Calculated properties

Calculations on a neutral strontium vacancy defect in SrPd₂Bi (space group R3̄m) (32-atom cell) with r2SCAN meta-GGA yield a mean radial displacement of the defect's first coordination shell (positive outward) of -0.056 Å and a displacement d_max of the most displaced host atom of 0.328 Å.
With DFT (PBEsol), we obtain for a neutral selenium vacancy defect (next to 1 Al) in a sheet of InAlSe₃ (45-atom cell) (remark: doubtful) an IP of 6.13 eV.
Calculations on copper incorporated on the molybdenum sublattice in D019 MoIr₃ (1 in 6) with BEEF-vdW yield an energy of substitution of 1.47 eV.
Calculations on Cu substituting for Ga in La4Ga2Al (space group R-3m) (1 in 8) with BLYP (remark: doubtful: it includes the strain energy of another functional's geometry) yield an energy of substitution of 0.95 eV.
Calculations on ScAl₂N₃ (space group Cm) with r2SCAN meta-GGA yield a cell parameter a of 11.67 Å, a b of 3.238 Å and a unit-cell edge length c of 7.621 Å.
With WC, we obtain for a (001)-oriented SrGa₂Al surface (space group Pnma) (11.4 Å film) a WF of 3.20 eV.
With r2SCAN meta-GGA, we obtain for palladium incorporated on the germanium sublattice in Mn₂CoGe (space group F4̄3m) (1 in 8) a N(E) within ~0.4 eV of EF of 0.403 states/eV per atom, a spin polarization around the Fermi energy of 6.63 %, a total spin moment ms of the cell of 68 μ_B and a maximum site-projected spin moment of 3.750 μ_B.
Calculations on a sheet of ordered NiTe₀.₅Se₁.₅ (space group R3̄m) (1 layer) with DFT-LDA yield a WF of 4.78 eV.
With DFT (PBEsol), we obtain for BaLaNiRuO₆ (space group I4̄) a mean atomic volume of 12.2 A^3/atom.
With vdW-DF-cx, we obtain for Na substituting for Ti in Ti2Ag (space group I4/mmm) (1 in 18) a N(E) within ~0.4 eV of EF of 0.802 states/eV per atom.
Calculations on neutral hydrogen at an interstitial site in LiOsCl₆ (space group C2/m) (32-atom cell, from the pure elements) with PET-OMat-S (machine-learned potential) (remark: doubtful: it includes the strain energy of another functional's geometry) yield an E_form of -0.49 eV.
Calculations on a neutral indium-on-lanthanum antisite in LaAuIn₅ (space group P4/mmm) (28-atom cell) with DFT (PBEsol) yield a N(E) within ~0.4 eV of EF of 0.453 states/eV per atom.
With DFT (PBEsol), we obtain for a (101)-oriented surface of cadmium selenide (CdSe) (space group P4₂/mnm) (11.2 Å film) an IP of 5.74 eV. Experiment gives CdSe (wurtzite, P63mc) an ionisation energy of 6.62 eV (photothreshold).
With r²SCAN+SOC, we obtain for a (110)-oriented CaRhN surface (space group P4/mmm) (5.0 Å film) a N(E) within ~0.2 eV of EF of 0.335 states/eV per atom.
Calculations on magnesium incorporated on the iron sublattice in iron(III) fluoride (FeF₃) (space group I4₁/amd) (1 in 8) with DFT (PBEsol) (remark: doubtful: the moment doesn't fit the electron count, so bands are partly filled on this k-mesh) yield a total spin moment ms of the cell of 4.667 μ_B and a maximum site-projected spin moment of 3.947 μ_B.
With r2SCAN meta-GGA, we obtain for a neutral Mn vacancy (site 3 of 5) in BiMn7O12 (space group Cm) (40-atom cell) a mean radial displacement of the defect's first coordination shell (positive outward) of 0.204 Å and a displacement d_max of the most displaced host atom of 0.225 Å.
Calculations on a sheet of NbTi₂Te₆ (space group C2/m) (1 layer) with rev-vdW-DF2 yield a N(E) within ~0.2 eV of EF of 0.652 states/eV per atom.
Calculations on gallium incorporated on the gold sublattice in Ba₃Au₂In₇ (space group R3̄m) (16.7% Ga) with r2SCAN meta-GGA yield a N(E) within ~0.4 eV of EF of 0.433 states/eV per atom.
With HSE06 hybrid DFT, we obtain for a (112̄0)-oriented TaMoN₂ surface (space group P3̄m1) (8.6 Å film) a calculated bandgap of 0.00 eV.
With r2SCAN meta-GGA, we obtain for the (11-20) surface of Cd3ZnS3Te (space group R3m) (8.3 Å film) a calculated bandgap of 1.94 eV.
With MACE-MPA-0 (machine-learned potential), we obtain for Zr₅NbC₅ (space group C2/m) a mean atomic volume of 13.9 A^3/atom.
Calculations on Ni2Au3CuSn6 (space group P-31m) with HSE06 hybrid DFT yield a calculated bandgap of 0.00 eV.
Calculations on gallium incorporated on the boron sublattice in hafnium dodecaboride (HfB₁₂) (space group Fm3̄m) (2.08% Ga) with r2SCAN meta-GGA yield a cell parameter a of 7.447 Å, a ⟨dNN⟩ (dopant site, 5-fold coordination) of 2.019 Å and a volume change per atom of 3.054 %.
With DFT (PBEsol), we obtain for indium incorporated on the iridium sublattice in Ca₅Ir₃O₁₂ (space group P6̄2m) (1 in 6) a N(E) within ~0.4 eV of EF of 0.565 states/eV per atom.
Calculations on a (010)-oriented RbCl₂F surface (space group Cm) (11.5 Å film) with DFT (PBEsol) yield an EA of 3.46 eV.
Calculations on a neutral oxygen vacancy defect in Ba₄NiO₆ (space group R3̄c) (44-atom cell, from the pure elements) with DFT (PBEsol) yield an E_form of 1.94 eV.
Calculations on the (101) surface of Y5Pd4In (space group P4/mmm) (3.4 Å film) with DFT (PBEsol) yield a WF of 3.39 eV.
With HSE12s, we obtain for a (001) film of CdHgTe2 (about 12 Å thick (on the ordered crystal's own axes)) a calculated bandgap of 1.50 eV.
With r2SCAN meta-GGA, we obtain for the (110) surface of La2AsTe (space group P4/mmm) (12.5 Å film) a WF of 2.81 eV.
With HSE06 hybrid DFT, we obtain for a neutral nickel vacancy defect (site 2 of 2) in FePdNi₆ (space group P6̄m2) (24-atom cell, from the pure elements) (remark: doubtful: it includes the strain energy of another functional's geometry) an E_form of 0.30 eV.
Calculations on the (100) surface of BaMg2Si2 (space group I4/mmm) (9.2 Å film) with r2SCAN meta-GGA yield a surface energy per unit area of 0.94 J/m².
With HSE06 hybrid DFT, we obtain for a (100)-oriented RbCaSb surface (space group P4/nmm) (16.0 Å film) an IP of 3.73 eV.